crystal  system  functional  remark  result
O vacancy with 2 neighboring O replaced by 2 N, near the a-Al2O3/a-InGaZnO4 interface  0.6 Å deep in a-Al2O3, measured from interface 1  TASK  one site in one model; a nearby site is lower; a lower state of another sort isn't counted; the defect moves or rebonds away from this site; includes a wider rearrangement of the stack; the same calculation in HSE06 missed its lab check  Fermi level above the amorphous InGaZnO4 VBM at which charge states +4 and +1 have equal formation energy 0.90 eV; Fermi level above the amorphous InGaZnO4 VBM at which charge states +4 and 0 have equal formation energy 0.83 eV
oxygen vacancy near the a-SiO2/a-InGaZnO4 interface  1.3 Å deep in a-InGaZnO4, measured from interface 1  HISS  one site in one model; one charge is only metastable; the glass itself may hold the carrier; a lower structure may be missing; the same calculation in HSE06 missed its lab check  Fermi level above the amorphous InGaZnO4 VBM at which charge states +2 and +1 have equal formation energy 4.04 eV
H interstitial near the amorphous HfO2/amorphous InGaZnO4 interface  3.3 Å from interface 2 in a-HfO2, bonded to 1 O for q = +1 and to 1 Hf + 1 In for q = -1  HSE  one site in one model; one charge is only metastable; its depth differs with its charge; this method missed its lab check  Fermi level above the amorphous InGaZnO4 VBM at which charge states +1 and -1 have equal formation energy 3.69 eV; depth of the (+1/-1) defect level below the conduction band edge of amorphous InGaZnO4 -1.07 eV; Fermi level above the amorphous HfO2 VBM at which charge states +1 and -1 have equal formation energy 3.25 eV; depth of the (+1/-1) defect level below the conduction band edge of amorphous HfO2 2.31 eV